Calculated properties

AgInSn2Br6 [R3]; r2SCAN+SOC; valence-band spin-splitting energy 0.00 meV; linear-in-k valence-band spin-splitting parameter 0.14 eV Å; conduction-electron spin splitting 64 meV; spin-splitting strength α in the conduction band 0.56 eV Å
Ag3Co(NH3)2(CN)6 [C2/c]; r2SCAN+SOC; valence-band spin-splitting energy 0.00 meV; linear-in-k valence-band spin-splitting parameter 0.00 eV Å; conduction-electron spin splitting 0.00 meV; spin-splitting strength α in the conduction band 0.00 eV Å
AgBi3O6 [P21/c]; r2SCAN+SOC; valence-band spin-splitting energy 0.00 meV; linear-in-k valence-band spin-splitting parameter 0.00 eV Å; conduction-electron spin splitting 0.00 meV; spin-splitting strength α in the conduction band 0.00 eV Å
AgSiP [R3m]; r2SCAN+SOC; valence-band spin-splitting energy 16 meV; conduction-electron spin splitting 21 meV
BaMg2BiSb [P3m1]; r2SCAN+SOC; valence-band spin-splitting energy 0.00 meV; conduction-electron spin splitting 5 meV; spin-splitting strength α in the conduction band 0.38 eV Å
Cs2RbScF6 [I4/m]; r2SCAN+SOC; valence-band spin-splitting energy 0.00 meV; linear-in-k valence-band spin-splitting parameter 0.00 eV Å; conduction-electron spin splitting 0.00 meV; spin-splitting strength α in the conduction band 0.00 eV Å
Cu2Cd3Cl8 [C2/m]; r2SCAN+SOC; valence-band spin-splitting energy 0.00 meV; linear-in-k valence-band spin-splitting parameter 0.00 eV Å; conduction-electron spin splitting 0.00 meV; spin-splitting strength α in the conduction band 0.00 eV Å
Au2O(SeO3)2 [Pba2]; r2SCAN+SOC; valence-band spin-splitting energy 20 meV; linear-in-k valence-band spin-splitting parameter 0.12 eV Å; conduction-electron spin splitting 14 meV; spin-splitting strength α in the conduction band 0.19 eV Å
K2PdAs2 [Cmcm]; r2SCAN+SOC; valence-band spin-splitting energy 0.00 meV; linear-in-k valence-band spin-splitting parameter 0.00 eV Å; conduction-electron spin splitting 0.00 meV; spin-splitting strength α in the conduction band 0.00 eV Å
MgB2C2 [Pnnm]; r2SCAN+SOC; valence-band spin-splitting energy 0.00 meV; linear-in-k valence-band spin-splitting parameter 0.00 eV Å; conduction-electron spin splitting 0.00 meV; spin-splitting strength α in the conduction band 0.00 eV Å
C34H22F4 [P-1]; r2SCAN+SOC; valence-band spin-splitting energy 0.00 meV; linear-in-k valence-band spin-splitting parameter 0.00 eV Å; conduction-electron spin splitting 0.00 meV; spin-splitting strength α in the conduction band 0.00 eV Å
BSeF [P3m1]; r2SCAN+SOC; valence-band spin-splitting energy 0.00 meV; conduction-electron spin splitting 3 meV; spin-splitting strength α in the conduction band 0.22 eV Å
KLiBaCl4 [P21/m]; r2SCAN+SOC; valence-band spin-splitting energy 0.00 meV; linear-in-k valence-band spin-splitting parameter 0.00 eV Å; conduction-electron spin splitting 0.00 meV; spin-splitting strength α in the conduction band 0.00 eV Å
Cs4CdGe2O7 [P-1]; r2SCAN+SOC; valence-band spin-splitting energy 0.00 meV; linear-in-k valence-band spin-splitting parameter 0.00 eV Å; conduction-electron spin splitting 0.00 meV; spin-splitting strength α in the conduction band 0.00 eV Å
Tl2YScS4 [P2/m]; r2SCAN+SOC; valence-band spin-splitting energy 0.00 meV; linear-in-k valence-band spin-splitting parameter 0.00 eV Å; conduction-electron spin splitting 0.00 meV; spin-splitting strength α in the conduction band 0.00 eV Å
RbLiCu2Cl4 [I222]; r2SCAN+SOC; valence-band spin-splitting energy 1 meV; linear-in-k valence-band spin-splitting parameter 0.05 eV Å; conduction-electron spin splitting 0.00 meV
Ba2NiH4 [C2/c]; r2SCAN+SOC; valence-band spin-splitting energy 0.00 meV; linear-in-k valence-band spin-splitting parameter 0.00 eV Å; conduction-electron spin splitting 0.00 meV; spin-splitting strength α in the conduction band 0.00 eV Å
K2Cd2O3 [P21/c]; r2SCAN+SOC; valence-band spin-splitting energy 0.00 meV; linear-in-k valence-band spin-splitting parameter 0.00 eV Å; conduction-electron spin splitting 0.00 meV; spin-splitting strength α in the conduction band 0.00 eV Å
K2Ce(PO4)2 [I41/amd]; r2SCAN+SOC; valence-band spin-splitting energy 0.00 meV; linear-in-k valence-band spin-splitting parameter 0.00 eV Å; conduction-electron spin splitting 0.00 meV; spin-splitting strength α in the conduction band 0.00 eV Å
RbScSnI6 [P312]; r2SCAN+SOC; valence-band spin-splitting energy 150 meV; conduction-electron spin splitting 16 meV
C10H11NO2S [P-1]; r2SCAN+SOC; valence-band spin-splitting energy 0.00 meV; linear-in-k valence-band spin-splitting parameter 0.00 eV Å; conduction-electron spin splitting 0.00 meV; spin-splitting strength α in the conduction band 0.00 eV Å
SrCa2WO6 [R-3]; r2SCAN+SOC; valence-band spin-splitting energy 0.00 meV; linear-in-k valence-band spin-splitting parameter 0.00 eV Å; conduction-band spin-orbit splitting ΔSO 0.47 eV; conduction-electron spin splitting 0.00 meV; spin-splitting strength α in the conduction band 0.00 eV Å
PbYCuTe3 [Cmcm]; r2SCAN+SOC; valence-band spin-splitting energy 0.00 meV; linear-in-k valence-band spin-splitting parameter 0.00 eV Å; conduction-electron spin splitting 0.00 meV; spin-splitting strength α in the conduction band 0.00 eV Å
InSb3S6 [Cmc21]; r2SCAN+SOC; valence-band spin-splitting energy 23 meV; conduction-electron spin splitting 0.00 meV; spin-splitting strength α in the conduction band 0.18 eV Å